{"formula": "film of NbTa on HfSiO4", "xc": "DFT-r2SCAN", "remark": "a learned potential made the glass; this method failed a lab check: effective work function on HfO₂", "effective work function [eV]": 4.13}
{"formula": "film of PtTa on HfSiO4", "xc": "DFT-r2SCAN", "remark": "a learned potential made the glass; this method failed a lab check: effective work function on HfO₂", "effective work function [eV]": 4.50}